First-principles data

otherwise hydrogen-covered Al0.5Ga0.5N(0001) surface, reaction NH2* + H* → NH3(g) (recombinative desorption) at two neighbouring top atoms (Ga-NH2 and Ga-H), 0.75 ML H (per top-layer atom), cell area 1.02 nm²; HSE06-D3(BJ)//r2SCAN+rVV10 (remark: its k-points omit Γ, so the gap may be too wide; one random arrangement of the alloy; the initial surface has a lower form; the surface rearranged as it relaxed); calculated gap of the thin slab with its surface states (before the step) 4.61 eV; highest occupied level of the slab (before the step, relative to vacuum) -7.67 eV; lowest unoccupied level of the slab (before the step, relative to vacuum) -3.06 eV
clean Si(001)-2×1, strained by −1.5% in its plane, neutral As atom on Si's site, A_cell = 2.29 nm²; r2SCAN+rVV10 (remark: a carrier lies partly on the slab's underside; its k-points omit Γ, so the gap may be too wide); calculated gap of the thin slab with its surface states (with As in the fourth atomic layer (between the dimer rows)) 0.16 eV; calculated gap of the thin slab with its surface states (with As in the fourth atomic layer (under a dimer row)) 0.20 eV
H-Si(110) surface with each top Si atom singly terminated, etch step Cl2(g) → Cl (on the site's neighbour Si) + Cl (on the site's own Si), with the surface's Si-Si parted (the first reaction of Cl2 near the Si-Si back bond of (*Si)(*SiH)2SiH), A_cell = 1.25 nm²; HSE06-D3(BJ)//r2SCAN+rVV10 (remark: its k-points omit Γ, so the gap may be too wide); calculated gap of the thin slab with its surface states (before the step) 2.51 eV; highest occupied level of the slab (before the step, relative to vacuum) -5.54 eV; lowest unoccupied level of the slab (before the step, relative to vacuum) -3.03 eV; calculated gap of the thin slab with its surface states (at the transition state) 1.69 eV; calculated gap of the thin slab with its surface states (with the products adsorbed) 2.48 eV
Ge(111), with one H on each top Ge atom, etch step (*Ge)GeBr3 + HF(g) + H2O(g) → *GeH + GeBr3F(g) + H2O(g) (HF breaking the last Ge-Ge back bond, with H2O as the proton's relay), 1.25 nm² cell; HSE06-D3(BJ)//r2SCAN+rVV10 (remark: its k-points omit Γ, so the gap may be too wide); calculated gap of the thin slab with its surface states (before the step) 1.82 eV; highest occupied level of the slab (before the step, relative to vacuum) -5.46 eV; lowest unoccupied level of the slab (before the step, relative to vacuum) -3.64 eV; calculated gap of the thin slab with its surface states (at the transition state) 1.13 eV; calculated gap of the thin slab with its surface states (after the step, with any gaseous product gone) 1.82 eV; highest occupied level of the slab (after the step, with any gaseous product gone, relative to vacuum) -4.87 eV